Simulation summary

Task: estimate the BEEF-vdW result for TiNbCN in I41md (remark: doubtful: it includes the strain energy of another functional's geometry).
Answer: formation energy from the elements -1.07 eV atom⁻¹

Task: estimate the r2SCAN+D3(BJ) result for Ga₂Te₄Se in C2/m.
Answer: formation energy from the elements -0.26 eV atom⁻¹

Task: estimate the r²SCAN result for Bi2SO6 in C2/c.
Answer: formation energy from the elements -1.48 eV atom⁻¹

Task: estimate the HSE06 result for TiV3 in Cmcm (remark: doubtful: it includes the strain energy of another functional's geometry).
Answer: formation energy from the elements 0.07 eV atom⁻¹

Q: What does PET-OMat-S (machine-learned potential) give for Au₄Ag₂CdSn₂ in Cm?
A: The formation energy from the elements is -0.09 eV atom⁻¹.

Task: estimate the rVV10 result for HfTiS₄ in C2/m.
Answer: formation energy from the elements -1.55 eV atom⁻¹

Task: estimate the PBEsol result for ThIr₂Ge₂ in P4/nmm.
Answer: formation energy from the elements -0.83 eV atom⁻¹

Q: What does LDA give for Ba2ZnSn in Fm-3m (remark: doubtful: it includes the strain energy of another functional's geometry)?
A: The formation energy from the elements is -0.46 eV atom⁻¹.

Task: estimate the SevenNet-l3i5 (machine-learned potential) result for BaSrRu₂Te₂O₁₂ in C2.
Answer: formation energy from the elements -1.51 eV atom⁻¹

Task: estimate the r2SCAN-L result for RhPt₅ in Cmmm (remark: doubtful: it includes the strain energy of another functional's geometry).
Answer: formation energy from the elements 0.00 eV atom⁻¹

Q: What does MACE-MPA-0 (machine-learned potential) give for Ba₂IrBiO₆ in P1̄?
A: The formation energy from the elements is -1.87 eV atom⁻¹.

Task: estimate the PBEsol result for Ga₁₃CN in R3m.
Answer: formation energy from the elements 0.13 eV atom⁻¹

Task: estimate the rev-vdW-DF2 result for MgCdHf₂Pt₃ in Pm (remark: doubtful: it includes the strain energy of another functional's geometry).
Answer: formation energy from the elements -0.79 eV atom⁻¹

Q: What does r²SCAN give for NaCl-type NdP?
A: The formation energy from the elements is -1.80 eV atom⁻¹.

Task: estimate the PET-OMat-S (machine-learned potential) result for MnPdAl₂ in P4/mmm.
Answer: formation energy from the elements -0.57 eV atom⁻¹

Q: What does MACE-MPA-0+D3(BJ) (machine-learned potential) give for Rb₂ReCl₆ in Fm3̄m (remark: not the ground state)?
A: The formation energy from the elements is -1.54 eV atom⁻¹.